- iron magnesium sulfide FeMg<sub>3</sub>S<sub>8</sub> [R-3]: DFT-PBE calculated energy band gap 0.3 eV
- Cs4SnPb3Br12 [Im-3m]: HSE06@PBE calculated energy band gap 1.8 eV
- GeSb<sub>2</sub>Se<sub>4</sub>, freestanding sheet: DFT-PBEsol (remark: doubtful: the gap is so narrow that the bands may be crossed or inverted) calculated energy band gap 0.0 eV
- ordered Sr<sub>0.5</sub>Ca<sub>0.5</sub>O [P-6m2], +2% [1-100] uniaxial strain: PBE+D3 calculated energy band gap 3.0 eV
- La4P2S3 [P-6m2]: HSE06+D3(BJ) (remark: doubtful: the step to a band edge, which was taken from another method's bands, may not hold here) calculated energy band gap 0.0 eV
- ordered Ga<sub>0.5</sub>Al<sub>0.5</sub>N [P3m1]: PBE+D3(BJ) calculated energy band gap 2.9 eV
- Bi4TeSe3 [R-3m], +2% biaxial strain in the (0001) plane, other dimensions held: DFT (LDA) calculated energy band gap 0.0 eV
- OII-HfO<sub>2</sub>, -0.75% equibiaxial strain in (100): DFT-PBE calculated energy band gap 3.3 eV [measured: unstrained HfO2 (phase not stated): band gap 6.0 eV]
- indium chromium oxide In<sub>2</sub>CrO<sub>6</sub> [P-31m]: PBEsol0 calculated energy band gap 2.1 eV
- InGaPAs [I212121], -1% uniaxial strain along [010]: HSE06@PBE calculated energy band gap 1.1 eV
- SiCO4 [P63mc]: HSE06@PBE calculated energy band gap 7.5 eV
- Cs<sub>2</sub>GeF<sub>6</sub> [Fm-3m]: PBE+D3 calculated energy band gap 5.9 eV